{"compound": "orthorhombic CaCeHfPN5", "space_group": "Fmmm, #69", "method": "DFT-r2SCAN", "ρ [g cm⁻³]": 7.13, "signed distance to the hull of all other phases (positive above) [meV/atom]": 127, "atomisation energy per atom [eV per atom]": 5.82}
{"compound": "orthorhombic Li6Cd2ZnSi3Se12", "space_group": "Pmn21, #31", "method": "r²SCAN+rVV10", "ρ [g cm⁻³]": 4.07, "signed distance to the hull of all other phases (positive above) [meV/atom]": 4, "atomisation energy per atom [eV per atom]": 3.50}
{"compound": "monoclinic Bi2SF4", "space_group": "C2/m, #12", "method": "r²SCAN+rVV10", "ρ [g cm⁻³]": 7.74, "signed distance to the hull of all other phases (positive above) [meV/atom]": 56, "atomisation energy per atom [eV per atom]": 3.76}
{"compound": "monoclinic KBa2LaPd4", "space_group": "P21/m, #11", "method": "DFT-r2SCAN", "ρ [g cm⁻³]": 6.21, "signed distance to the hull of all other phases (positive above) [meV/atom]": 118, "atomisation energy per atom [eV per atom]": 3.66, "density of states at the Fermi level [per eV per atom]": 0.09}
{"compound": "CsMo2O6", "space_group": "Cmmm", "method": "DFT-r2SCAN", "ρ [g cm⁻³]": 5.16, "signed distance to the hull of all other phases (positive above) [meV/atom]": 34, "atomisation energy per atom [eV per atom]": 5.39, "density of states at the Fermi level [per eV per atom]": 0.15}
{"compound": "AgGe3Te4", "space_group": "Pm", "method": "r²SCAN+rVV10", "ρ [g cm⁻³]": 6.75, "signed distance to the hull of all other phases (positive above) [meV/atom]": 27, "atomisation energy per atom [eV per atom]": 3.21, "density of states at the Fermi level [per eV per atom]": 0.34}
{"compound": "tetragonal SrZnPF", "space_group": "P4/nmm, #129", "method": "r²SCAN+rVV10", "ρ [g cm⁻³]": 4.71, "signed distance to the hull of all other phases (positive above) [meV/atom]": -14, "atomisation energy per atom [eV per atom]": 4.15}
{"compound": "orthorhombic Hf2WO6F2", "space_group": "Cmm2, #35", "method": "DFT-r2SCAN", "ρ [g cm⁻³]": 7.86, "signed distance to the hull of all other phases (positive above) [meV/atom]": 37, "atomisation energy per atom [eV per atom]": 6.88}